Relaxed structures from a DFT study of a Si dangling bond (backed by two N and one O) near the interface of Si4O5N2 on Si(001)

They can include metastable forms and reference structures, such as a clean host or a free molecule. Learned potentials proposed many of the starting structures, and made any amorphous part.

A reaction's end (H8N22O54SSi154), relaxed in r2SCAN:
239
Lattice="11.5491 0 0 0 11.5491 0 -0.5436 -0.5228 28.8671" pbc="T T T"
O 10.921 7.298 0.148
O 3.317 11.327 0.333
O 0.408 11.35 0.303
Si 10.313 11.42 0.502
Si 2.209 3.562 0.646
Si 9.313 3.846 0.559
O 5.163 6.032 0.589
Si 4.959 11.261 0.64
Si 4.576 7.54 0.658
Si 5.209 3.291 0.819
Si 9.482 7.446 0.999
Si 2.276 7.589 1.017
Si 1.857 11.353 1.125
Si 9.57 1.792 1.807
O 5.555 8.074 1.846
Si 5.483 5.24 2.033
Si 1.801 5.524 2.019
Si 9.561 9.578 1.957
Si 5.496 1.47 2.137
Si 1.846 1.833 2.228
Si 9.392 5.514 2.223
Si 5.542 9.665 2.295
Si 1.826 9.423 2.381
Si 7.594 1.723 3.262
Si 11.361 1.861 3.407
Si 7.401 5.605 3.412
Si 11.412 5.557 3.426
Si 7.627 9.651 3.389
Si 3.658 5.561 3.502
Si 11.345 9.454 3.512
Si 3.704 1.729 3.628
Si 3.694 9.567 3.743
Si 7.504 3.651 4.732
Si 7.506 7.608 4.702
Si 7.589 -0.066 4.816
Si 11.361 7.497 4.81
Si 11.367 11.449 4.779
Si 3.704 3.688 4.914
Si 11.384 3.702 4.858
Si 3.703 7.512 4.873
Si 3.646 11.451 5.05
Si 9.412 7.53 6.135
Si 9.482 -0.106 6.19
Si 1.75 3.682 6.235
Si 5.649 3.671 6.212
Si 9.419 3.7 6.161
Si 1.739 7.532 6.185
Si 5.646 7.554 6.181
Si 5.663 11.426 6.218
Si 1.671 -0.113 6.251
Si 5.652 5.625 7.549
Si 9.422 5.628 7.539
Si 1.711 9.474 7.531
Si 5.62 9.48 7.547
Si 9.448 9.477 7.506
Si 1.726 1.78 7.611
Si 5.63 1.766 7.59
Si 9.458 1.792 7.569
Si 1.747 5.627 7.576
Si 3.683 1.751 8.918
Si 7.539 1.758 8.941
Si 3.701 5.631 8.912
Si 7.536 5.628 8.947
Si 11.356 5.629 8.924
Si 3.651 9.494 8.866
Si 7.54 9.488 8.905
Si 11.359 9.484 8.9
Si 11.367 1.779 8.957
Si 3.661 7.595 10.249
Si -0.174 -0.163 10.309
Si 3.66 -0.171 10.28
Si 7.525 -0.162 10.316
Si -0.174 3.695 10.293
Si 3.687 3.676 10.256
Si 7.523 3.68 10.274
Si -0.174 7.585 10.269
Si 7.533 7.581 10.276
Si 9.436 3.643 11.616
Si 1.773 3.657 11.631
Si 5.598 3.682 11.627
Si 1.748 7.558 11.65
Si 9.462 7.604 11.625
Si 5.583 7.658 11.605
Si 1.764 -0.173 11.683
Si 5.565 -0.164 11.658
Si 9.456 -0.158 11.68
Si 9.477 5.613 12.84
Si 5.536 5.693 12.843
Si 5.562 1.754 13.014
Si 1.753 5.585 12.957
Si 1.747 1.754 13.055
Si 9.441 1.758 13.053
Si 1.802 9.459 13.076
Si 5.614 9.519 13.107
Si 9.447 9.491 13.072
Si 7.512 5.771 14.042
Si -0.217 5.434 14.245
Si 3.691 5.67 14.303
Si -0.184 1.708 14.434
Si 7.477 1.718 14.381
Si 3.673 1.805 14.435
Si -0.154 9.416 14.397
Si 3.712 9.454 14.523
Si 7.554 9.62 14.512
Si 7.318 3.853 15.283
Si -0.127 7.358 15.525
Si 7.525 7.545 15.591
Si 3.602 3.804 15.739
Si -0.184 -0.236 15.801
Si 3.735 -0.11 15.816
Si -0.275 3.609 15.832
Si 3.731 7.468 15.87
Si 7.618 -0.024 16.058
Si 9.051 3.85 16.75
Si 5.609 4.442 16.795
Si 9.484 7.074 16.77
Si 5.776 6.795 16.95
Si 1.682 6.87 16.926
Si 1.746 0.158 17.025
H 1.733 1.656 17.046
Si 1.692 4.361 17.058
Si 5.577 -0.059 17.315
N 9.267 5.421 17.412
Si 9.682 -0.043 17.466
O 8.28 2.756 17.781
O 1.376 7.835 18.228
O 5.36 10.089 18.211
O 6.011 3.945 18.346
N 5.643 1.325 18.434
N 9.774 7.622 18.408
O 9.511 10.221 18.445
O 10.22 1.115 18.53
O 1.969 3.686 18.537
O 6.27 6.965 18.515
Si 6.879 2.594 18.611
Si 9.686 5.998 18.945
Si 1.837 -0.083 19.36
Si 9.405 8.931 19.411
O 11.114 5.422 19.451
N 3.553 -0.139 19.615
O 3.422 8.635 19.582
Si 4.431 9.913 19.559
Si 1.81 8.349 19.693
Si 4.525 1.288 19.794
N 1.026 1.455 19.941
Si 7.146 7.088 19.878
Si 10.849 1.299 20.035
Si 1.897 3.004 20.014
N 7.81 8.686 19.989
O 7.375 2.343 20.12
N 8.475 5.935 20.13
N 1.185 9.963 20.059
N 3.456 2.482 20.546
O 1.356 7.067 20.67
O 7.556 -0.279 20.785
H 4.637 4.986 20.813
Si 0.433 5.673 20.805
O 10.377 9.002 20.762
O 5.428 9.693 20.816
O 10.593 -0.033 20.906
O 10.129 2.48 20.89
H 6.162 6.91 20.941
O 1.288 4.255 20.95
Si 7.035 9.762 21.055
Si 7.031 1.199 21.239
Si -0.103 10.174 21.185
N 5.352 1.138 21.346
Si 9.012 5.653 21.736
N 10.749 5.877 22.023
H 2.881 0.526 22.093
Si 3.872 1.608 22.081
S 4.462 4.785 22.125
O 8.633 4.162 22.228
Si 9.246 2.67 22.264
O 7.982 1.66 22.461
H 5.106 5.91 22.47
O 8.097 6.699 22.576
O 7.377 9.3 22.587
O 0.542 10.362 22.673
Si 7.274 7.863 23.329
O 5.667 7.529 23.386
O 10.175 2.44 23.555
H 1.562 5.189 23.645
O 3.954 2.014 23.658
Si 10.97 6.184 23.71
O 10.765 7.781 24.024
Si 1.013 10.883 24.164
H 7.069 4.415 24.303
N 0.869 5.499 24.318
O 2.52 -0.084 24.386
O 3.236 8.113 24.354
O 9.676 5.551 24.476
O 0.06 0.551 24.622
Si 4.722 7.556 24.708
Si 3.585 1.026 24.928
Si 10.497 1.672 24.933
N 7.856 7.771 24.935
N 7.12 4.967 25.15
N 0.88 9.476 25.127
O 4.625 6.046 25.34
Si 8.397 6.095 25.316
Si 10.899 8.758 25.319
O 4.917 0.259 25.44
O 9.796 9.928 25.433
O 9.216 0.934 25.599
Si 2.204 8.513 25.568
N 5.39 8.639 25.852
O 11.013 2.785 25.971
Si 1.364 5.568 25.97
N 7.284 10.565 26.038
O 3.04 1.952 26.141
Si 7.074 8.845 26.058
Si 5.744 5.155 26.15
Si 8.912 11.031 26.245
O 1.861 7.085 26.259
O 2.495 4.486 26.391
Si 5.943 -0.071 26.668
O 10.886 7.896 26.683
O 2.967 9.41 26.665
N 5.108 3.685 26.783
N 8.868 6.15 26.945
Si 3.413 3.296 27.007
N 0.01 5.258 26.99
Si 4.457 9.124 27.194
O 6.504 1.313 27.301
Si -0.381 3.617 27.337
O 6.293 6.049 27.403
Si 10.461 6.508 27.412
O 7.472 8.386 27.57
O 9.242 11.024 27.837
Si 6.092 2.77 27.92
N 5.115 10.554 27.902
Si 7.629 6.794 27.951
O 0.741 2.839 28.189
O 4.374 7.905 28.234
O 9.908 3.599 28.317
O 7.446 3.465 28.468
H 1.21 7.314 28.532
N 3.204 2.997 28.725

A reaction's end (H8N22O54SSi154), relaxed in r2SCAN:
239
Lattice="11.5491 0 0 0 11.5491 0 -0.5436 -0.5228 28.8671" pbc="T T T"
O 10.926 7.299 0.168
O 0.405 11.349 0.301
O 3.315 11.328 0.338
Si 10.311 11.42 0.498
Si 2.2 3.554 0.647
Si 9.307 3.842 0.57
O 5.153 6.025 0.595
Si 4.956 11.26 0.644
Si 4.573 7.534 0.671
Si 5.2 3.281 0.826
Si 9.483 7.448 1.013
Si 2.274 7.584 1.022
Si 1.853 11.351 1.126
Si 9.568 1.788 1.811
O 5.557 8.067 1.857
Si 5.477 5.232 2.036
Si 1.796 5.519 2.019
Si 9.56 9.582 1.96
Si 5.493 1.463 2.145
Si 1.841 1.828 2.231
Si 9.388 5.513 2.229
Si 5.542 9.661 2.295
Si 1.823 9.421 2.381
Si 7.592 1.721 3.264
Si 11.358 1.858 3.41
Si 7.396 5.602 3.414
Si 11.41 5.554 3.427
Si 7.625 9.65 3.39
Si 3.653 5.557 3.502
Si 11.343 9.454 3.513
Si 3.7 1.726 3.631
Si 3.693 9.565 3.741
Si 7.503 3.649 4.732
Si 7.504 7.606 4.701
Si 7.589 -0.067 4.816
Si 11.36 7.496 4.808
Si 11.368 11.447 4.779
Si 3.704 3.686 4.913
Si 11.383 3.7 4.858
Si 3.703 7.51 4.87
Si 3.646 11.447 5.048
Si 9.412 7.529 6.132
Si 9.483 -0.108 6.189
Si 1.751 3.681 6.232
Si 5.649 3.67 6.211
Si 9.419 3.699 6.16
Si 1.74 7.531 6.18
Si 5.645 7.552 6.179
Si 1.672 11.433 6.246
Si 5.663 11.424 6.216
Si 5.653 5.624 7.548
Si 9.424 5.627 7.536
Si 1.715 9.473 7.525
Si 5.622 9.479 7.544
Si 9.45 9.476 7.502
Si 1.731 1.778 7.602
Si 5.631 1.765 7.587
Si 9.46 1.791 7.565
Si 1.749 5.626 7.571
Si 3.684 1.75 8.911
Si 7.542 1.758 8.935
Si 11.374 1.777 8.944
Si 3.701 5.63 8.909
Si 7.538 5.627 8.943
Si 11.36 5.629 8.918
Si 3.653 9.494 8.861
Si 7.543 9.488 8.901
Si 11.364 9.484 8.892
Si 3.664 7.595 10.243
Si -0.166 -0.161 10.296
Si 3.663 -0.169 10.273
Si 7.53 -0.161 10.31
Si -0.164 3.69 10.279
Si 3.686 3.673 10.252
Si 7.527 3.679 10.268
Si -0.166 7.587 10.259
Si 7.538 7.581 10.271
Si 5.569 -0.159 11.65
Si 9.451 3.632 11.598
Si 1.774 3.655 11.629
Si 5.599 3.681 11.617
Si 1.752 7.56 11.644
Si 9.473 7.606 11.614
Si 5.587 7.66 11.597
Si 1.767 -0.171 11.676
Si 9.467 -0.154 11.665
Si 9.507 5.603 12.809
Si 5.54 5.692 12.829
Si 5.566 1.757 13.008
Si 9.451 1.756 13.045
Si 1.762 5.587 12.951
Si 1.745 1.751 13.054
Si 1.805 9.463 13.067
Si 5.617 9.525 13.095
Si 9.461 9.498 13.055
Si 7.539 5.755 13.987
Si -0.206 5.434 14.24
Si 3.699 5.675 14.297
Si -0.184 1.696 14.442
Si 7.487 1.722 14.368
Si 3.674 1.814 14.427
Si -0.149 9.416 14.391
Si 3.713 9.465 14.512
Si 7.566 9.633 14.484
Si 7.345 3.861 15.263
Si -0.127 7.36 15.52
Si 7.557 7.537 15.504
Si 3.617 3.81 15.737
Si -0.196 -0.254 15.818
Si 3.728 -0.098 15.807
Si -0.255 3.609 15.827
Si 3.73 7.483 15.856
Si 7.618 -0.018 16.044
Si 9.077 3.857 16.735
Si 5.635 4.449 16.772
Si 5.808 6.808 16.849
Si 9.479 7.083 16.763
Si 1.683 6.883 16.923
Si 1.74 0.173 17.021
H 1.718 1.671 17.029
Si 1.709 4.374 17.061
Si 5.574 -0.037 17.297
N 9.3 5.425 17.403
Si 9.657 -0.063 17.488
O 8.315 2.748 17.758
O 1.35 7.845 18.224
O 5.358 10.118 18.199
O 6.067 3.952 18.309
O 6.468 7.102 18.327
N 5.644 1.347 18.416
N 9.758 7.637 18.407
O 10.239 1.097 18.53
O 1.984 3.713 18.548
O 9.39 10.229 18.488
Si 6.91 2.592 18.586
Si 9.723 6.004 18.935
Si 1.835 -0.048 19.357
O 11.159 5.457 19.449
Si 9.345 8.915 19.438
O 3.403 8.672 19.525
Si 4.422 9.947 19.539
N 3.553 -0.101 19.613
Si 1.789 8.386 19.678
Si 4.539 1.323 19.785
Si 7.135 6.978 19.798
N 1.04 1.493 19.948
Si 10.862 1.326 20.032
Si 1.926 3.042 20.028
O 7.417 2.291 20.085
N 8.513 5.902 20.115
N 7.771 8.588 20.069
N 1.166 9.997 20.052
H 4.612 6.867 20.321
N 3.487 2.527 20.567
O 1.367 7.11 20.68
O 7.55 -0.334 20.798
Si 0.454 5.708 20.819
O 10.349 9.03 20.765
O 5.403 9.686 20.796
O 10.591 0.004 20.913
O 10.146 2.515 20.881
S 5.552 6.097 20.893
O 1.334 4.301 20.974
Si 7.001 9.714 21.082
Si 7.055 1.162 21.217
Si -0.124 10.199 21.185
N 5.373 1.154 21.333
Si 9.018 5.654 21.735
N 10.756 5.877 22.031
H 2.893 0.547 22.088
Si 3.891 1.619 22.072
H 3.003 9.856 22.099
O 8.625 4.163 22.23
Si 9.252 2.676 22.253
O 8.005 1.642 22.435
H 3.281 9.241 22.403
O 8.093 6.709 22.554
O 7.313 9.287 22.626
O 0.505 10.382 22.681
Si 7.241 7.833 23.344
O 5.653 7.489 23.446
O 10.178 2.449 23.549
O 3.971 2.045 23.646
H 1.262 4.743 23.749
Si 10.967 6.176 23.721
O 10.805 7.762 24.065
Si 1.005 10.899 24.167
H 7.066 4.41 24.335
N 0.869 5.482 24.317
O 2.514 -0.055 24.369
O 3.234 8.087 24.391
O 9.652 5.55 24.461
O 0.058 0.567 24.636
Si 4.716 7.526 24.749
Si 3.589 1.044 24.916
Si 10.486 1.682 24.935
N 7.858 7.763 24.943
N 0.883 9.495 25.137
N 7.115 4.965 25.178
Si 8.394 6.095 25.331
Si 10.905 8.767 25.343
O 4.914 0.268 25.433
O 4.605 6.033 25.409
O 9.795 9.934 25.429
O 9.205 0.938 25.594
Si 2.194 8.516 25.58
N 5.387 8.63 25.875
O 10.997 2.804 25.968
Si 1.354 5.561 25.976
N 7.279 10.561 26.037
O 3.038 1.964 26.128
Si 7.072 8.839 26.062
Si 5.744 5.15 26.186
O 1.803 7.089 26.247
Si 8.906 11.033 26.241
O 2.483 4.48 26.399
Si 5.937 -0.074 26.665
O 10.874 7.921 26.717
O 2.958 9.397 26.687
N 5.106 3.677 26.802
Si 3.41 3.294 27.014
N 0.009 5.261 27.014
N 8.877 6.151 26.957
Si 4.454 9.12 27.209
O 6.502 1.306 27.302
Si -0.391 3.621 27.346
O 6.303 6.04 27.437
Si 10.465 6.517 27.431
O 7.478 8.387 27.576
O 9.241 11.03 27.832
Si 6.087 2.756 27.933
N 5.108 10.557 27.904
Si 7.639 6.797 27.965
O 0.731 2.83 28.189
O 9.898 3.592 28.325
O 4.373 7.903 28.251
O 7.438 3.453 28.483
H 1.218 7.311 28.533
N 3.196 2.986 28.729

A reaction's end (H8N22O54SSi154), relaxed in r2SCAN:
239
Lattice="11.5491 0 0 0 11.5491 0 -0.5436 -0.5228 28.8671" pbc="T T T"
O 10.914 7.297 0.159
O 3.311 11.332 0.328
O 0.402 11.357 0.301
Si 10.308 11.424 0.5
Si 9.301 3.849 0.56
O 5.158 6.034 0.591
Si 4.953 11.266 0.633
Si 2.198 3.565 0.652
Si 4.577 7.543 0.658
Si 5.196 3.292 0.819
Si 9.471 7.452 1.003
Si 2.276 7.592 1.01
Si 1.851 11.357 1.122
Si 9.563 1.796 1.807
O 5.553 8.077 1.848
Si 5.476 5.241 2.034
Si 1.796 5.531 2.019
Si 9.556 9.584 1.958
Si 5.489 1.47 2.136
Si 1.841 1.834 2.231
Si 9.385 5.518 2.223
Si 5.538 9.671 2.291
Si 1.822 9.426 2.375
Si 7.588 1.726 3.261
Si 11.355 1.864 3.408
Si 7.395 5.606 3.413
Si 11.407 5.562 3.425
Si 7.622 9.655 3.389
Si 3.652 5.564 3.502
Si 11.342 9.458 3.511
Si 3.699 1.73 3.63
Si 3.69 9.571 3.739
Si 7.5 3.652 4.733
Si 7.502 7.611 4.701
Si 7.585 -0.062 4.816
Si 11.357 7.501 4.81
Si 11.364 11.451 4.779
Si 3.7 3.691 4.914
Si 11.38 3.706 4.857
Si 3.7 7.516 4.871
Si 3.642 11.452 5.05
Si 9.409 7.533 6.134
Si 9.479 -0.104 6.19
Si 1.747 3.685 6.235
Si 5.646 3.674 6.213
Si 9.417 3.702 6.162
Si 1.737 7.535 6.184
Si 5.643 7.557 6.18
Si 5.66 11.428 6.218
Si 1.668 -0.111 6.251
Si 5.651 5.628 7.549
Si 9.42 5.631 7.539
Si 1.709 9.477 7.532
Si 5.619 9.483 7.548
Si 9.446 9.48 7.507
Si 1.725 1.783 7.611
Si 5.628 1.768 7.591
Si 9.456 1.794 7.569
Si 1.746 5.63 7.576
Si 3.681 1.754 8.918
Si 7.538 1.76 8.942
Si 3.7 5.634 8.912
Si 7.535 5.631 8.947
Si 11.355 5.632 8.924
Si 3.65 9.496 8.867
Si 7.539 9.49 8.907
Si 11.358 9.486 8.901
Si 11.366 1.781 8.957
Si -0.174 -0.161 10.309
Si 3.661 -0.168 10.28
Si 7.525 -0.16 10.318
Si -0.174 3.697 10.293
Si 3.688 3.679 10.257
Si 7.523 3.683 10.274
Si -0.173 7.588 10.27
Si 3.662 7.597 10.25
Si 7.532 7.583 10.277
Si 9.438 3.645 11.616
Si 1.775 3.66 11.631
Si 5.599 3.684 11.628
Si 9.464 7.606 11.626
Si 5.584 7.659 11.607
Si 1.765 -0.171 11.684
Si 5.566 -0.162 11.66
Si 9.457 -0.156 11.681
Si 1.748 7.56 11.651
Si 9.481 5.615 12.841
Si 5.537 5.695 12.846
Si 5.564 1.756 13.016
Si 1.756 5.587 12.959
Si 1.75 1.757 13.053
Si 9.443 1.76 13.053
Si 1.804 9.461 13.077
Si 5.616 9.521 13.109
Si 9.45 9.493 13.073
Si 7.516 5.773 14.041
Si -0.212 5.437 14.246
Si 3.693 5.671 14.308
Si -0.18 1.712 14.432
Si 7.481 1.721 14.382
Si 3.675 1.809 14.437
Si -0.151 9.417 14.398
Si 3.713 9.455 14.525
Si 7.557 9.62 14.514
Si 7.322 3.856 15.284
Si -0.12 7.36 15.528
Si 7.529 7.545 15.592
Si 3.606 3.804 15.746
Si -0.179 -0.231 15.798
Si 3.737 -0.107 15.816
Si -0.269 3.611 15.833
Si 3.733 7.47 15.873
Si 7.622 -0.022 16.058
Si 9.058 3.851 16.749
Si 5.616 4.444 16.798
Si 9.49 7.073 16.77
Si 1.687 6.869 16.933
Si 1.749 0.159 17.026
Si 5.778 6.797 16.951
H 1.736 1.657 17.053
Si 1.697 4.361 17.068
Si 5.58 -0.055 17.314
N 9.279 5.42 17.412
Si 9.69 -0.04 17.465
O 8.292 2.752 17.779
O 1.379 7.829 18.237
O 5.361 10.091 18.206
O 6.028 3.944 18.341
N 5.648 1.328 18.436
N 9.786 7.621 18.408
O 9.531 10.221 18.44
O 10.226 1.117 18.531
O 1.962 3.685 18.55
O 6.281 6.976 18.51
Si 6.89 2.595 18.609
Si 9.697 5.998 18.946
Si 1.842 -0.085 19.362
Si 9.417 8.933 19.407
O 11.122 5.422 19.459
N 3.559 -0.134 19.615
O 3.424 8.639 19.585
Si 4.434 9.914 19.556
Si 1.814 8.344 19.701
Si 4.532 1.293 19.794
N 1.029 1.451 19.948
Si 7.157 7.095 19.87
Si 10.852 1.298 20.036
Si 1.896 3.001 20.023
N 7.821 8.693 19.979
O 7.389 2.336 20.117
N 8.48 5.938 20.125
N 1.191 9.963 20.064
N 3.452 2.473 20.567
O 1.348 7.072 20.685
O 7.565 -0.282 20.784
Si 0.433 5.674 20.82
O 10.383 9.001 20.763
O 5.433 9.696 20.81
O 10.593 -0.034 20.906
O 10.135 2.479 20.894
H 6.191 6.939 20.946
O 1.271 4.238 20.975
Si 7.041 9.759 21.049
Si 7.041 1.194 21.236
Si -0.099 10.175 21.185
N 5.362 1.143 21.346
S 4.432 5.146 21.456
Si 9.002 5.651 21.733
N 10.738 5.867 22.03
H 2.913 0.477 22.101
Si 3.873 1.583 22.077
H 4.515 6.329 22.079
O 8.619 4.158 22.217
H 3.387 4.77 22.204
Si 9.245 2.674 22.261
O 7.99 1.652 22.462
O 8.093 6.7 22.572
O 7.371 9.294 22.582
O 0.542 10.369 22.675
Si 7.258 7.856 23.321
O 5.656 7.522 23.385
O 3.933 2.043 23.642
O 10.175 2.464 23.558
Si 10.957 6.174 23.713
H 1.091 4.598 23.818
O 10.816 7.76 24.065
Si 1.008 10.899 24.163
H 7.031 4.457 24.29
N 0.86 5.461 24.297
O 3.238 8.129 24.341
O 2.517 -0.067 24.383
O 9.645 5.553 24.459
O 0.058 0.572 24.612
Si 4.718 7.557 24.706
Si 3.581 1.045 24.92
Si 10.493 1.687 24.934
N 7.849 7.778 24.928
N 0.877 9.502 25.136
N 7.102 4.976 25.155
Si 8.382 6.102 25.316
Si 10.906 8.767 25.343
O 4.918 0.281 25.425
O 4.604 6.061 25.363
O 9.793 9.934 25.428
Si 2.198 8.522 25.547
O 9.218 0.944 25.604
N 5.387 8.648 25.845
O 11.023 2.805 25.964
Si 1.344 5.558 25.956
Si 7.07 8.854 26.049
N 7.28 10.575 26.03
O 3.033 1.963 26.135
Si 5.73 5.168 26.158
O 1.8 7.088 26.191
Si 8.909 11.037 26.242
O 2.475 4.481 26.385
Si 5.936 -0.061 26.659
O 10.873 7.922 26.715
O 2.958 9.385 26.671
N 5.095 3.695 26.788
N 8.865 6.16 26.943
Si 3.403 3.302 27.01
N 0.007 5.265 27.011
Si 4.456 9.123 27.191
O 6.495 1.322 27.297
Si -0.392 3.624 27.344
O 6.29 6.054 27.411
Si 10.456 6.517 27.422
O 7.467 8.396 27.562
O 9.237 11.027 27.834
Si 6.078 2.775 27.922
Si 7.626 6.805 27.95
N 5.104 10.562 27.89
O 0.721 2.837 28.2
O 4.384 7.907 28.235
O 9.882 3.591 28.302
O 7.427 3.471 28.48
H 1.215 7.313 28.52
N 3.19 3 28.725

A reaction's end (H8N22O54SSi154), relaxed in r2SCAN:
239
Lattice="11.5491 0 0 0 11.5491 0 -0.5436 -0.5228 28.8671" pbc="T T T"
O 10.922 7.302 0.166
O 3.312 11.33 0.338
O 0.403 11.353 0.303
Si 10.308 11.424 0.501
Si 2.197 3.56 0.648
Si 9.304 3.847 0.564
O 5.148 6.03 0.593
Si 4.954 11.264 0.644
Si 4.569 7.54 0.666
Si 5.196 3.287 0.822
Si 9.48 7.452 1.012
Si 2.27 7.589 1.02
Si 1.851 11.354 1.127
Si 9.565 1.794 1.809
O 5.555 8.071 1.852
Si 5.474 5.238 2.034
Si 1.794 5.525 2.02
Si 9.557 9.585 1.961
Si 5.49 1.469 2.142
Si 1.84 1.833 2.231
Si 9.386 5.516 2.226
Si 5.54 9.665 2.295
Si 1.82 9.425 2.382
Si 7.589 1.725 3.263
Si 11.355 1.863 3.409
Si 7.394 5.605 3.411
Si 11.407 5.558 3.427
Si 7.623 9.653 3.391
Si 3.652 5.561 3.502
Si 11.341 9.457 3.514
Si 3.698 1.73 3.63
Si 3.691 9.567 3.741
Si 7.5 3.652 4.731
Si 7.502 7.608 4.701
Si 7.586 -0.064 4.816
Si 11.357 7.499 4.809
Si 11.365 11.451 4.779
Si 3.701 3.69 4.913
Si 11.381 3.704 4.858
Si 3.7 7.512 4.87
Si 3.644 11.45 5.048
Si 9.41 7.531 6.133
Si 1.67 -0.113 6.245
Si 9.48 -0.105 6.188
Si 1.749 3.684 6.232
Si 5.647 3.673 6.211
Si 9.417 3.702 6.159
Si 1.738 7.533 6.181
Si 5.643 7.554 6.18
Si 5.66 11.427 6.216
Si 5.651 5.626 7.549
Si 9.421 5.629 7.537
Si 1.712 9.476 7.525
Si 5.62 9.482 7.545
Si 9.447 9.479 7.503
Si 1.729 1.78 7.601
Si 5.629 1.767 7.587
Si 9.457 1.794 7.564
Si 1.747 5.628 7.572
Si 3.681 1.753 8.912
Si 7.539 1.76 8.936
Si 11.372 1.779 8.944
Si 3.699 5.632 8.91
Si 7.536 5.629 8.944
Si 11.357 5.631 8.919
Si 3.65 9.497 8.861
Si 7.541 9.49 8.902
Si 11.362 9.486 8.893
Si 3.661 7.598 10.244
Si -0.169 -0.159 10.297
Si 3.66 -0.167 10.274
Si 7.527 -0.159 10.311
Si -0.166 3.69 10.28
Si 3.683 3.674 10.253
Si 7.525 3.68 10.27
Si -0.168 7.589 10.26
Si 7.535 7.583 10.271
Si 5.566 -0.157 11.65
Si 9.449 3.633 11.6
Si 1.771 3.655 11.632
Si 5.596 3.68 11.617
Si 1.75 7.561 11.645
Si 9.47 7.608 11.614
Si 5.584 7.662 11.597
Si 1.765 -0.169 11.677
Si 9.464 -0.152 11.667
Si 9.506 5.605 12.809
Si 5.538 5.692 12.828
Si 5.562 1.757 13.01
Si 9.447 1.756 13.048
Si 1.759 5.588 12.953
Si 1.743 1.751 13.058
Si 1.801 9.466 13.069
Si 5.614 9.527 13.095
Si 9.458 9.5 13.056
Si 7.537 5.755 13.985
Si -0.208 5.438 14.243
Si 3.697 5.674 14.297
Si -0.188 1.698 14.445
Si 7.482 1.722 14.372
Si 3.673 1.812 14.433
Si -0.152 9.418 14.394
Si 3.71 9.466 14.511
Si 7.562 9.635 14.484
Si 7.34 3.862 15.263
Si -0.13 7.363 15.526
Si 7.553 7.538 15.5
Si 3.616 3.811 15.74
Si -0.202 -0.252 15.822
Si 3.726 -0.102 15.814
Si -0.258 3.612 15.828
Si 3.728 7.482 15.853
Si 7.612 -0.019 16.049
Si 9.073 3.859 16.734
Si 5.633 4.453 16.775
Si 5.805 6.812 16.848
Si 9.472 7.088 16.764
Si 1.684 6.882 16.923
Si 1.736 0.171 17.024
H 1.718 1.67 17.033
Si 1.707 4.373 17.061
Si 5.57 -0.042 17.309
N 9.292 5.429 17.402
Si 9.651 -0.062 17.493
O 8.312 2.749 17.756
O 1.366 7.849 18.225
O 5.358 10.119 18.225
O 6.067 3.955 18.311
O 6.473 7.12 18.318
N 5.638 1.351 18.417
N 9.745 7.641 18.41
O 10.232 1.094 18.54
O 1.98 3.708 18.547
O 9.38 10.23 18.492
Si 6.908 2.592 18.585
Si 9.711 6.007 18.935
Si 1.831 -0.048 19.361
O 11.148 5.459 19.446
Si 9.335 8.918 19.443
N 3.547 -0.096 19.617
O 3.403 8.673 19.572
Si 4.417 9.953 19.562
Si 1.787 8.383 19.684
Si 4.533 1.33 19.787
Si 7.128 6.987 19.793
Si 10.856 1.323 20.041
N 1.034 1.491 19.951
Si 1.917 3.039 20.029
O 7.416 2.293 20.084
N 8.501 5.905 20.114
N 7.758 8.596 20.076
N 1.165 9.994 20.053
H 4.636 6.989 20.528
N 3.476 2.525 20.573
O 1.358 7.108 20.682
O 7.542 -0.33 20.8
Si 0.441 5.707 20.816
O 10.343 9.031 20.767
O 5.386 9.695 20.833
O 10.593 0.002 20.928
O 10.14 2.514 20.886
S 5.561 6.08 20.883
O 1.322 4.301 20.969
Si 6.992 9.721 21.096
Si 7.051 1.168 21.218
Si -0.123 10.194 21.187
N 5.369 1.161 21.331
Si 9.01 5.659 21.734
N 10.747 5.879 22.029
H 2.903 0.522 22.089
Si 3.885 1.61 22.075
O 8.616 4.168 22.229
Si 9.245 2.682 22.256
O 7.998 1.648 22.437
H 3.414 4.854 22.59
O 8.108 6.723 22.562
O 7.317 9.297 22.637
O 0.532 10.364 22.674
H 3.637 4.842 23.299
Si 7.243 7.838 23.347
O 5.654 7.494 23.436
O 3.969 2.031 23.649
O 10.169 2.457 23.553
H 1.35 4.863 23.703
Si 10.955 6.18 23.721
O 10.784 7.769 24.057
Si 1.006 10.894 24.163
H 7.058 4.415 24.335
N 0.851 5.487 24.322
O 2.514 -0.065 24.372
O 3.229 8.115 24.367
O 9.647 5.551 24.468
O 0.054 0.565 24.614
Si 4.708 7.545 24.734
Si 3.586 1.037 24.919
Si 10.488 1.683 24.931
N 7.852 7.767 24.948
N 0.874 9.494 25.136
N 7.104 4.974 25.176
Si 8.386 6.099 25.333
Si 10.898 8.766 25.339
O 4.913 0.265 25.436
O 4.597 6.053 25.405
O 9.791 9.935 25.433
O 9.209 0.94 25.596
Si 2.193 8.52 25.571
N 5.382 8.641 25.868
O 11.007 2.798 25.967
Si 1.35 5.566 25.973
N 7.277 10.566 26.041
O 3.035 1.961 26.13
Si 7.066 8.845 26.063
Si 5.734 5.163 26.183
O 1.819 7.091 26.244
Si 8.904 11.036 26.244
O 2.479 4.481 26.389
Si 5.935 -0.07 26.668
O 10.874 7.916 26.71
O 2.954 9.404 26.68
N 5.098 3.686 26.797
Si 3.404 3.297 27.011
N 0.005 5.264 27.01
N 8.869 6.154 26.959
Si 4.448 9.127 27.204
O 6.497 1.315 27.3
Si -0.393 3.621 27.342
O 6.295 6.048 27.436
Si 10.459 6.517 27.429
O 7.47 8.392 27.578
O 9.238 11.034 27.835
Si 6.081 2.765 27.929
N 5.105 10.561 27.905
Si 7.632 6.803 27.966
O 0.726 2.836 28.193
O 4.367 7.91 28.246
O 9.891 3.592 28.313
O 7.432 3.462 28.481
H 1.213 7.315 28.531
N 3.192 2.992 28.726
